{"formula": "Mo7C2", "sg": "Pmn21", "xc": "r²SCAN", "net magnetic moment μ [μ_B/atom]": 0.0}
{"formula": "TiNbMn4Sb2", "sg": "P4/mmm", "xc": "r²SCAN", "net magnetic moment μ [μ_B/atom]": 1.4}
{"formula": "As4 Cd1 Cu3", "sg": "I-42m", "xc": "r2SCAN+rVV10", "net magnetic moment μ [μ_B/atom]": 0.0}
{"formula": "Ag4 Ba1 O3", "sg": "P4/mmm", "xc": "r²SCAN", "net magnetic moment μ [μ_B/atom]": 0.0}
{"formula": "cubic Ca2Sn", "sg": "Fm-3m", "xc": "r²SCAN", "net magnetic moment μ [μ_B/atom]": 0.0}
{"formula": "As1 Ga5 Sc1", "sg": "I-4m2", "xc": "r²SCAN", "net magnetic moment μ [μ_B/atom]": 0.0}
{"formula": "Be4 Ti1 V1", "sg": "F-43m", "xc": "r²SCAN", "net magnetic moment μ [μ_B/atom]": 0.5}
{"formula": "Ag1 Sb2 Ta1 Te6", "sg": "P-3", "xc": "r2SCAN+rVV10", "remark": "the magnetic order is undecided", "net magnetic moment μ [μ_B/atom]": 0.0}
{"formula": "Cs1 H4 Li1 Mg1", "sg": "P63", "xc": "r²SCAN", "net magnetic moment μ [μ_B/atom]": 0.0}
{"formula": "Mn5Ga2Al", "sg": "P4/mmm", "xc": "r²SCAN", "net magnetic moment μ [μ_B/atom]": 0.0}
{"formula": "In2 Ni1 Sb3", "sg": "Cmc21", "xc": "r2SCAN+rVV10", "net magnetic moment μ [μ_B/atom]": 0.0}
{"formula": "Ba1 O4 Zn3", "sg": "I4/mcm", "xc": "r²SCAN", "net magnetic moment μ [μ_B/atom]": 0.0}